the gas-phase dissociation Cr(PF3) → Cr + PF3 / CCSD(T)//ωB97X-D3(BJ) (remark: not checked against measurements) / BDE(0 K) 0.04 eV
CFClBr → CFBr + Cl (gas phase) / PBE0-D3(BJ)//ωB97X-D3(BJ) (remark: not checked against measurements) / BDE(0 K) 2.84 eV
CHFCl → CHF + Cl (gas phase) / r2SCAN-D4//ωB97X-D3(BJ) (remark: not checked against measurements) / BDE(0 K) 3.77 eV
SnHI₂ → SnI₂ + H (gas phase) / ωB97M-V//ωB97X-D3(BJ) (remark: not checked against measurements) / BDE(0 K) 1.25 eV
the gas-phase dissociation SnHMe3 → SnHMe2 + CH3 / r2SCAN-D4//ωB97X-D3(BJ) (remark: not checked against measurements) / BDE(0 K) 2.68 eV
the gas-phase dissociation SnO → Sn + O / ωB97M-V//ωB97X-D3(BJ) (remark: not checked against measurements; an atom's spin-orbit lowering may be too small) / BDE(0 K) 5.24 eV
CFCl₂I → CFClI + Cl (gas phase) / r2SCAN-D4//ωB97X-D3(BJ) (remark: not checked against measurements) / BDE(0 K) 2.98 eV
gas-phase dissociation BHEt → BH + C2H5 / B2GP-PLYP-D3(BJ)//ωB97X-D3(BJ) (remark: not checked against measurements) / BDE(0 K) 3.49 eV
gas-phase dissociation Zn(NHMe)2 → Zn(NHMe) + NHMe / CCSD(T)//ωB97X-D3(BJ) (remark: not checked against measurements) / BDE(0 K) 3.46 eV
the gas-phase dissociation CoCp(CO) → CoCp + CO / ωB97M-V//ωB97X-D3(BJ) (remark: not checked against measurements) / BDE(0 K) 1.74 eV
gas-phase dissociation n-C5H12 → CH3CHCH2CH2CH3 + H, parent molecule: pentane / ωB97M-V//ωB97X-D3(BJ) (remark: not checked against measurements) / BDE(0 K) 4.16 eV
SO₂F → SOF + O (gas phase) / ωB97M-V//ωB97X-D3(BJ) (remark: not checked against measurements) / BDE(0 K) 3.59 eV